HSE06 on r2SCAN+rVV10 geometries predicts that perovskite-phase BaTiO3 with Ca occupying 6 of the Ba sites and Zr occupying 6 of the Ti sites in 8 formula units (single SQS, unstressed, space group Cc (No. 9)) (remark: not checked against measurements) has a theoretical E_gap of 4.81 eV.
HSE06 on r2SCAN+rVV10 geometries predicts that wurtzite AlN with Zn on 16.7% of the cation sites and Ti on 16.7% of the cation sites ((0001) film at +3% biaxial strain, one quasi-random Al32Zn8Ti8N48 cell, lowest unconstrained path found for polarization reversal in 48 formula units) has a theoretical E_gap (at the transition state) of 1.95 eV.
HSE06 on r2SCAN+rVV10 geometries predicts that Sc-doped polar orthorhombic HfO2 (Pca2₁) with Sc on 6.25% of cation sites and charge-compensating vacancies on 1.56% of O sites ((111) thin film, in-plane biaxial strain +3%, one Hf30Sc2O63 quasirandom supercell, homogeneous ferroelectric switching with the path passing through the tetragonal polymorph) (remark: the tetragonal structure is distorted) has a theoretical E_gap (at the transition state) of 5.49 eV.
r2SCAN+rVV10 predicts that layered hexagonal Al0.67Sc0.33N alloyed with Y (16.7% of the cation sublattice), flat layers imposed (in-plane cell vectors of the wurtzite phase's (0001) plane scaled by 0% biaxial strain, one special quasi-random Al24Sc16Y8N48 cell) (remark: the same calculation in HSE06 missed its lab check) has a theoretical E_gap (counting any defect levels) of 1.35 eV.
HSE06 on r2SCAN+rVV10 geometries gives WS2 (6L, AbA-BcB-AbA-BcB-CaC-BcB) (stacking listed bottom to top, anions in uppercase) (remark: not checked against measurements) a theoretical E_gap of 1.65 eV.
HSE06 on r2SCAN+rVV10 geometries predicts that a parallel bilayer of GaSe-type InS in AbbA BccB stacking (stacking listed bottom to top, anions in uppercase) (remark: not checked against measurements) has a theoretical E_gap of 2.29 eV.
optB86b-vdW gives a bilayer of α-In2Se3-type Al2Se3 (fourfold side down) in AbBcA BcCaB stacking (sites lettered from the bottom, anions in capitals) (remark: not checked against measurements; rough, as the gap is nearly or fully closed) a theoretical E_gap of 0.09 eV.
HSE06 on r2SCAN+rVV10 geometries predicts that the polar o-phase of Hf0.5Zr0.5O2 (Pca2₁) (Hf16Zr16O64 SQS supercell, one configuration, matched to the polar phase's (101) plane at 0% biaxial strain, own lowest-energy orientation) (remark: not checked against measurements) has a theoretical E_gap of 5.72 eV.